Calculated properties

## melt-quenched amorphous InGaZnO4 (quench rate 3 K/ps), Zn atom (bonded to 4 O at 1.93 to 2.13 Å) (the higher in coupling of 2 such), defect-free, quenched sample 2
HSE06 on r²SCAN geometries results
remark: such values missed their lab check; a learned potential made the glass
⁶⁷Zn quadrupole coupling C_Q (eQV_zz/h): 24.7 MHz